ZrSnS$_3$Se [P3m1], Sb$_{Se}$, 1 in every 4 substituted by r²SCAN+D3(BJ) -> ΔE$_{sub}$ 1.90 eV
vanadium(IV) oxide(R), N$_{O}$, 1 in every 16 substituted by GGA-PBEsol -> average DOS within approximately ±0.4 eV of the Fermi level 0.538 states/eV per atom, spin polarisation near the Fermi level 66.74 %, net magnetic moment of the simulation cell (spin only) 6.81 μ_B, highest spin magnetic moment among all atomic sites 0.735 μ_B
lithium indate [I4$_1$/amd], (100) surface plane, film thickness 6.5 Å by MACE-MPA-0 (machine-learned potential) -> γ$_{surf}$ 0.72 J m⁻²
gold [Fm-3m], V$_{Au}$[0], 27 atoms/cell by GGA-PBE -> mean radial displacement of the defect's first coordination shell (positive outward) -0.054 Å, maximum atomic displacement in the host lattice 0.054 Å
Ga$_3$AlN$_4$ [P3m1], Ga$_{i}$[0], vs. pure elements, 32 atoms/cell by revPBE+D3 (remark: doubtful: it includes the strain energy of another functional's geometry) -> formation enthalpy 9.44 eV
In$_2$CS [R3m], (11-20) surface plane, film thickness 7.7 Å by HSE06 hybrid DFT -> calculated E$_g$ 1.17 eV
CuAu-type NaBi, (110) surface plane, film thickness 4.8 Å by r²SCAN+D4 (remark: doubtful: it includes the strain energy of another functional's geometry) -> γ$_{surf}$ 0.30 J m⁻²
cubic nickel(II) chromite, O$_{i}$[0], vs. pure elements, 28 atoms/cell by GGA-PBEsol -> formation enthalpy 0.48 eV